r²SCAN+D3 run on Cl2 I1 Sb1 in No. 62 finished: lattice energy = 78.7 kJ/mol, lattice energy E_latt excluding the dispersion term = 38.2 kJ/mol